Compound & Theory & Remark & Allen-Feldman thermal conductivity at 300 K [W/(m K)] & Thermal diffusivity at 300 K [mm²/s] \\
\hline
an amorphous solid of 53.5% N, 46.5% Si by atoms, at 2.68 g/cm³ & r2SCAN+rVV10 & a learned potential made the glass; this method failed its lab check; its conductivities tend to be low & 1.23 & 0.647 \\
amorphous Sn76Ga24 oxide & r2SCAN+rVV10 & a learned potential made the glass; this method failed its lab check; its conductivities tend to be low & 0.837 & 0.337 \\